First-principles data

With r²SCAN-D4/SMD//B3LYP-D4, we obtain for the wet-etch step in which NH3 in water breaks the Si-Ge bond of the SiGe cluster model SiH2(GeH3)-GeH3 (3 extra explicit H2O, [etchant] = 1 M, direct route, no adduct) (remark: this method missed its lab check) a relative Gibbs energy of the pre-reactive complex (25 °C, separated reactants as zero) of 28.4 kJ mol⁻¹, a Gibbs free energy of the intermediate (bond cleaved, new group on the central atom) relative to the separated reactants at 25 °C of 111.4 kJ mol⁻¹, a Gibbs free energy change from the isolated reactants to the second transition state (hydrogen transfer) at 25 °C of 117.0 kJ mol⁻¹ and a G(product complex) − G(separated reactants) at 25 °C of 0.8 kJ mol⁻¹.
Calculations on V grown pseudomorphically on Ta(110) (θ = 3 ML) with r²SCAN+rVV10 yield a WF of 3.65 eV, a shortest interfacial bond length to substrate Ta of 2.65 Å, a first-layer Bader charge per atom of 0.16 e, a surface-layer spin moment per atom, magnitude, from Hirshfeld analysis of 2.25 μ_B and a surface d-band center vs. EF, top layer of 0.77 eV.
With HSE06 at r²SCAN's lattice, we obtain for the N-F pair (N_O–F_i) in low quartz (silicon dioxide) (q = -1, point group C1) a ⟨d(N–Si)⟩ over 2 Si neighbors of the defect N of 1.712 Å and a bond length r(F–Si) in the defect centre of 1.715 Å.
With PBEsol on HSE06 geometries, we obtain for N on O's site next to interstitial H in Si2N2O [Cmc21] (charge +1, spin 1/2, about Cs symmetry, nucleus: H with 1 N at 1.03 Å, part of the defect, 1.03 Å from the atom with the most spin) a ¹H Fermi contact coupling of -21.8 MHz, a ¹H anisotropic hyperfine constant b (A∥ = a + 2b) of 13.4 MHz and a Voronoi atomic spin population ρ of 0.020 electrons.
With r²SCAN, we obtain for an O atom (of a hydroxyl; neighbours Zn at 1.95 Å (which has 4 O), Zn at 2.00 Å (4 O), Zn at 2.33 Å (5 O); H at 0.976 Å; 0.98 Å from the defect) at interstitial H (charge -1; as a hydroxyl; nearest metals Zn at 2.3 Å, Zn at 2.4 Å, Ga at 2.4 Å, Zn at 2.7 Å and Zn at 2.9 Å) in a-InGaZnO (In:Ga:Zn = 1:3:6) (remark: not checked against measurements; a learned potential made the glass; metals trap two of the electrons, and in HSE06 such forms are almost never as stable as charge +1; without the cell's charged background, about 0.2 eV higher per unit of positive charge; with the core hole its sign may differ) an initial-state O 1s binding energy relative to the average for oxygen in the defect-free film of 0.90 eV and an initial-state O 1s core-level shift (CLS) from the same atom's binding energy in the pristine structure of 0.80 eV.
With a collision-limit estimate on PBE0-D3(BJ), we obtain for the gas-phase reaction ZnEt → Zn + Et (remark: not checked against measurements) a maximum possible log10 k∞ at 200 °C, k∞ in s⁻¹ of 10.4, a maximum possible log10 k∞ at 300 °C, k∞ in s⁻¹ of 11.4 and a maximum possible log10 k∞ at 400 °C, k∞ in s⁻¹ of 12.0.
With r²SCAN+rVV10, we obtain for a vacuum-separated Hf0.5Zr0.5O2 (100) slab containing 6 cation planes and constructed from the non-centrosymmetric orthorhombic structure (space group Pca2_1) (polarization along c, alternating Hf and Zr planes, 2 O per 26 Å² cell on each surface replaced by 2 F each) (remark: not checked against measurements; the k-mesh can miss a band edge) an electron affinity from the bulk CBM at the positive polar surface of 4.87 eV and an electron affinity (EA) based on the bulk conduction band edge, on the face with negative polarisation charge of 4.98 eV.
Calculations on interstitial Mo in w-aluminum nitride (charge-neutral) with r²SCAN yield a distance from Mo to each of its 4th through 6th closest Al neighbors of 2.43 Å and a bond-stretching force constant k between Mo and its 4th through 6th closest Al atoms of 7.6 eV/Å².
Calculations on gaseous MoCp(OMe)2⁺ (singlet, cation of: (cyclopentadienyl)dimethoxomolybdenum) with PBE0-D3(BJ)//ωB97X-D3(BJ) yield an E(triplet) − E(singlet) of 0.15 eV.
With LDA on PBEsol geometries, we obtain for random substitution of nitrogen by chlorine in ZrN (zirconium mononitride) [Fm-3m, no. 225] (c = 12.0/100 per lattice site, or 24% relative to N sites only) an electronic density of states at the Fermi energy, N(EF) of 0.40 states/(eV atom).
With r²SCAN-D4//ωB97X-D3(BJ), we obtain for gaseous HfH3⁻ (singlet, anion of: hafnium trihydride) (remark: a ground state's spin is unsure) an E(triplet) − E(singlet) of 0.10 eV.
Calculations on an O atom (of a hydroxyl; neighbours Zn at 1.98 Å (which has 4 O), In at 2.28 Å (5 O); H at 0.987 Å; 0.99 Å from the defect) at interstitial H (charge +1; as a hydroxyl; nearest metals Zn at 2.3 Å, In at 2.7 Å, Zn at 2.7 Å, Zn at 2.8 Å and In at 2.8 Å) in a-InZnO (In:Zn = 1:3) (1 eV broadening applied, energy calibrant: measured ZnO peak) with r²SCAN with half a core hole (remark: such values missed their lab check; a learned potential made the glass) yield an oxygen K-edge XAS onset (0.25 Mb cross-section threshold) of 532.76 eV, a center of mass of the O K-edge XAS spectrum between 528 and 548 eV of 539.76 eV, an O K-edge XAS peak position (1st of 2 peaks) of 534.3 eV and a position of the 2nd of 2 oxygen K-edge absorption peaks of 539.6 eV.
With r²SCAN on HSE06 geometries, we obtain for the Si-vacancy pair (Si_Al–V_O) in alpha-aluminum oxide (charge -2, spin 1/2, about C1 symmetry, nucleus: O with 4 Al at 1.84 to 2.16 Å, 3.29 Å from the atom with the most spin) (remark: in a test radical the isotropic part was over 25% off the all-electron value) a Fermi contact hyperfine coupling a_iso of ¹⁷O of -28.7 MHz and an axial component of the ¹⁷O hyperfine tensor, (A∥ − A_iso)/2 of -2.64 MHz.
With r²SCAN+rVV10, we obtain for wurtzite-type Al0.83Sc0.17N with yttrium substituted on 2.08% of the cation sites (relaxed lattice parameters and positions (zero stress), one Al39Sc8YN48 SQS, no configurational averaging) an average QTAIM atomic charge of Al of 2.50 e, an average QTAIM atomic charge of Y of 1.95 e, an average QTAIM atomic charge of Sc of 1.88 e and an average QTAIM atomic charge of N of -2.38 e.
With r²SCAN-D4//ωB97X-D3(BJ), we obtain for the gas-phase dissociative electron attachment e⁻ + SeCl(OiPr) → Se(OiPr)⁻ + Cl (remark: not checked against measurements) a 0 K thermochemical threshold energy of 0.94 eV.
With optB88-vdW//PBE0-D3(BJ), we obtain for the gas-phase reaction Ru(C6H6)(tmm) → Ru(C6H6) + tmm (tmm: trimethylenemethane) (remark: not checked against measurements; a species has a lower, rearranged form) an enthalpy of reaction at 298 K of 498.8 kJ mol⁻¹.
With DD-RSH-CAM + a hydrogenic model with r²SCAN's band mass, we obtain for Ga-site Zn in cubic gallium antimonide (remark: an unsure finite-size correction; spin-orbit coupling matters here, and is left out; this method missed its lab check) a (0/-1) level relative to the valence band maximum of 0.02 eV and a (0/-1) level's depth below the conduction band minimum of 1.00 eV. Experiment gives GaSb (F-43m) a defect level above the valence band of 0.037 eV (for Zn, acceptor). Experiment gives GaSb (zincblende, F-43m) a defect level above the valence band of 0.037 eV (for Zn, acceptor, approximate).
With r²SCAN, we obtain for an O atom (bonded to 1 In, 1 Ga and 1 Zn; 2.53 Å from the defect) at interstitial H (charge -1; as a hydroxyl; nearest metals Ga at 2.5 Å, Ga at 2.6 Å, In at 2.8 Å, Ga at 3.1 Å and Ga at 3.1 Å) in a-InGaZnO (In:Ga:Zn = 2:1:1) (remark: such values missed their lab check; a learned potential made the glass; it may ionize in a larger cell; metals trap two of the electrons, and in HSE06 such forms are almost never as stable as charge +1; includes a lasting rearrangement of the glass) a C_Q (e²qQ/h) of ¹⁷O of 4.79 MHz and a η (EFG) of 0.82.
With r²SCAN-D4//ωB97X-D3(BJ), we obtain for the reactant complex (RC) for MoF6 + Si(NH2)4 → Mo(NH2)F5 + SiF(NH2)3 in the gas phase (singlet; second reactant: a molecular model of an amino group; surface modeled: silicon nitride) (remark: not checked against measurements) an enthalpy change from the free reactants at 298 K of -61.4 kJ mol⁻¹.
With HSE06 ΔSCF on r²SCAN+rVV10 geometries, we obtain for a C atom (bonded to 2 H, N and C) of intact adsorbed BuNH2 on HfO2(-111) (monoclinic, hydroxylated, 2.3 terminal OH nm⁻² + 2.3 bridging OH nm⁻²) (0.76 nm⁻² coverage) (remark: its lab check passed, but had no case like this) a C 1s binding energy (referenced to the vacuum level of the adsorbate-free surface, calibrated to one measured line) of 291.10 eV.
With r²SCAN + Landauer transport, we obtain for the Σ17 (410)[001] symmetric tilt grain boundary in bcc W (remark: this method missed its lab check) a RA of 1.10 fΩ m², a R̄ of 49.2 % and a specific Landauer conductance (per unit area) of 0.4456 ×10¹⁵ S/m².
With r²SCAN, we obtain for a Ga atom (bonded to 4 O; 3.91 Å from the defect) at an O vacancy holding two H (charge 0; as two H on metals; the missing O was bonded to 2 In and 1 Ga; nearest metals Ga at 1.7 Å, In at 2.0 Å, In at 2.4 Å, Ga at 3.3 Å and Zn at 3.8 Å) in a-InGaZnO4 at a low density of 4.75 g/cm³ (remark: such values missed their lab check; a learned potential made the glass) a gallium-71 quadrupolar coupling C_Q of 21.6 MHz and a η (EFG) of 0.87.
Calculations on the elementary step SiH3N(CH3)2* + * → N(CH3)2* + SiH3* on Si-terminated NbSi2(10-12) with optB88-vdW//rev-vdW-DF2 (remark: the same calculation in rev-vdW-DF2 missed its lab check; the saddle has no imaginary mode on a rigid slab; it probably has a faster way to split) yield a forward activation barrier from the adsorbed reactant of 0.31 eV and an ETS relative to the gas-phase reactant of -1.21 eV.
Calculations on the V_Sc–O complex in Al3Sc (scandium trialuminide) [Pm-3m, no. 221] (O coordinated by 3 Al, vacancy formation energy included, O from H2O releasing H2, removed Sc referenced to elemental Sc) with r²SCAN+rVV10 on rescaled r²SCAN geometries (remark: not checked against measurements) yield a solution energy without ZPE correction of 1.65 eV and a ΔE_sol (with r2SCAN ZPE correction) of 1.44 eV.